- Fm-3m CaF2(110) on Cmce LaOS(201): r²SCAN+rVV10 with HSE06 band edges valence-band edge of CaF2 above that of LaOS -5.56 eV, conduction-band edge of CaF2 above that of LaOS 1.42 eV
- cubic SrTiO3(100)/tetragonal CuBSe2(101) junction: r²SCAN+rVV10 with HSE06 band edges valence-band edge of SrTiO3 above that of CuBSe2 -2.41 eV, conduction-band edge of SrTiO3 above that of CuBSe2 -1.42 eV
- cubic ScN(100)/SiC(110) [F-43m] junction: r²SCAN+rVV10 with HSE06 band edges valence-band edge of ScN above that of SiC 0.630 eV, conduction-band edge of ScN above that of SiC -0.671 eV
- TiO2(112) [I41/amd]/scheelite CaWO4(001) junction: r²SCAN+rVV10 with HSE06 band edges valence-band edge of TiO2 above that of CaWO4 0.859 eV, conduction-band edge of TiO2 above that of CaWO4 -1.13 eV
- Fd-3m Si(110) on Cc Cu2SnS3(010): r²SCAN+rVV10 with HSE06 band edges valence-band edge of Si above that of Cu2SnS3 -0.0741 eV, conduction-band edge of Si above that of Cu2SnS3 0.439 eV
- F-43m AlSb(110) on F-43m CdS(110): r²SCAN+rVV10 with HSE06 band edges valence-band edge of AlSb above that of CdS 1.85 eV, conduction-band edge of AlSb above that of CdS 1.30 eV
- cubic KMgF3(110)/orthorhombic LaFeO3(100) junction: r²SCAN+rVV10 with HSE06 band edges valence-band edge of KMgF3 above that of LaFeO3 -3.93 eV, conduction-band edge of KMgF3 above that of LaFeO3 2.21 eV
- R-3c ScBO3(10-14) on R-3c InBO3(10-14): r²SCAN+rVV10 with HSE06 band edges valence-band edge of ScBO3 above that of InBO3 -0.260 eV, conduction-band edge of ScBO3 above that of InBO3 1.30 eV
- F-43m InP(110) on C2/m As2Te3(201): r²SCAN+rVV10 with HSE06 band edges valence-band edge of InP above that of As2Te3 -0.422 eV, conduction-band edge of InP above that of As2Te3 0.294 eV
- trigonal MgCl2(0001)/orthorhombic CaSO4(100) junction: r²SCAN+rVV10 with HSE06 band edges valence-band edge of MgCl2 above that of CaSO4 -0.190 eV, conduction-band edge of MgCl2 above that of CaSO4 -1.41 eV
- cubic Si(100)/olivine-type Ca2GeO4(010) junction, lattice match 2: r²SCAN+rVV10 with HSE06 band edges valence-band edge of Si above that of Ca2GeO4 3.56 eV, conduction-band edge of Si above that of Ca2GeO4 -0.781 eV
- Pnma Ca3AsN(100) on Pm-3m Ca3BiN(110): r²SCAN+rVV10 with HSE06 band edges valence-band edge of Ca3AsN above that of Ca3BiN -0.820 eV, conduction-band edge of Ca3AsN above that of Ca3BiN 0.103 eV
- cubic KBr(110)/cubic IrP3(110) junction: r²SCAN+rVV10 with HSE06 band edges valence-band edge of KBr above that of IrP3 -4.06 eV, conduction-band edge of KBr above that of IrP3 0.762 eV
- cubic CuBr(110)/tetragonal CdSiAs2(110) junction: r²SCAN+rVV10 with HSE06 band edges valence-band edge of CuBr above that of CdSiAs2 -0.414 eV, conduction-band edge of CuBr above that of CdSiAs2 0.320 eV
- trigonal CaO2H2(0001)/tetragonal HfO2(101) junction: r²SCAN+rVV10 with HSE06 band edges valence-band edge of CaO2H2 above that of HfO2 -0.496 eV, conduction-band edge of CaO2H2 above that of HfO2 -0.658 eV
- trigonal SnS2(0001)/orthorhombic LiC(101) junction: r²SCAN+rVV10 with HSE06 band edges valence-band edge of SnS2 above that of LiC -0.939 eV, conduction-band edge of SnS2 above that of LiC -3.30 eV
- cubic Na2Se(111)/P-AuBr(001) junction: r²SCAN+rVV10 with HSE06 band edges valence-band edge of Na2Se above that of AuBr 0.757 eV, conduction-band edge of Na2Se above that of AuBr 1.20 eV
- B1 KI(100)/tetragonal KAgO(211) junction: r²SCAN+rVV10 with HSE06 band edges valence-band edge of KI above that of KAgO -1.37 eV, conduction-band edge of KI above that of KAgO 0.384 eV
- cubic KMgF3(100)/orthorhombic Sr3Sn2O7(100) junction: r²SCAN+rVV10 with HSE06 band edges valence-band edge of KMgF3 above that of Sr3Sn2O7 -3.69 eV, conduction-band edge of KMgF3 above that of Sr3Sn2O7 1.98 eV
- hexagonal AlN(11-20)/α-B6O(01-12) junction: r²SCAN+rVV10 with HSE06 band edges valence-band edge of AlN above that of B6O -1.58 eV, conduction-band edge of AlN above that of B6O 1.26 eV
- trigonal ZrS2(0001)/trigonal HfS2(0001) junction: r²SCAN+rVV10 with HSE06 band edges valence-band edge of ZrS2 above that of HfS2 0.0550 eV, conduction-band edge of ZrS2 above that of HfS2 -0.120 eV
- Fm-3m NaCl(100) on P4/nmm PrOCl(001): r²SCAN+rVV10 with HSE06 band edges (remark: 4f levels left out) valence-band edge of NaCl above that of PrOCl -0.660 eV, conduction-band edge of NaCl above that of PrOCl 0.133 eV
- tetragonal LiOH(001)/orthorhombic antiperovskite Sr3SiO(010) junction: r²SCAN+rVV10 with HSE06 band edges valence-band edge of LiOH above that of Sr3SiO -5.37 eV, conduction-band edge of LiOH above that of Sr3SiO 0.130 eV
- R-3c Al2O3(0001) on R-3m RbNdS2(10-14), fit 2: r²SCAN+rVV10 with HSE06 band edges (remark: 4f levels left out) valence-band edge of Al2O3 above that of RbNdS2 -2.44 eV, conduction-band edge of Al2O3 above that of RbNdS2 2.68 eV
- zircon-type HfSiO4(100)/trigonal Pd3P2S8(0001) junction: r²SCAN+rVV10 with HSE06 band edges valence-band edge of HfSiO4 above that of Pd3P2S8 -1.05 eV, conduction-band edge of HfSiO4 above that of Pd3P2S8 3.71 eV
- tetragonal BaTiO3(110)/cubic Y2Ti2O7(110) junction: r²SCAN+rVV10 with HSE06 band edges valence-band edge of BaTiO3 above that of Y2Ti2O7 0.245 eV, conduction-band edge of BaTiO3 above that of Y2Ti2O7 -0.972 eV
- rhombohedral CdCl2(0001)/hexagonal Si3N4(0001) junction: r²SCAN+rVV10 with HSE06 band edges valence-band edge of CdCl2 above that of Si3N4 -2.60 eV, conduction-band edge of CdCl2 above that of Si3N4 -3.53 eV
- rock-salt CdO(100)/trigonal GeO2(01-11) junction, lattice match 2: r²SCAN+rVV10 with HSE06 band edges valence-band edge of CdO above that of GeO2 2.05 eV, conduction-band edge of CdO above that of GeO2 -2.50 eV
- Fm-3m KCl(100) on I-4 Cu2ZnGeTe4(001): r²SCAN+rVV10 with HSE06 band edges valence-band edge of KCl above that of Cu2ZnGeTe4 -2.93 eV, conduction-band edge of KCl above that of Cu2ZnGeTe4 3.27 eV
- cubic GaAs(110)/orthorhombic OsP2(101) junction, lattice match 2: r²SCAN+rVV10 with HSE06 band edges valence-band edge of GaAs above that of OsP2 0.000698 eV, conduction-band edge of GaAs above that of OsP2 -0.0703 eV
- cubic LiBr(100)/rhombohedral RbLaO2(10-14) junction: r²SCAN+rVV10 with HSE06 band edges valence-band edge of LiBr above that of RbLaO2 -0.234 eV, conduction-band edge of LiBr above that of RbLaO2 1.15 eV
- cubic GaP(110)/orthorhombic AlInN2(100) [wurtzite (11-20)] junction: r²SCAN+rVV10 with HSE06 band edges valence-band edge of GaP above that of AlInN2 0.641 eV, conduction-band edge of GaP above that of AlInN2 0.339 eV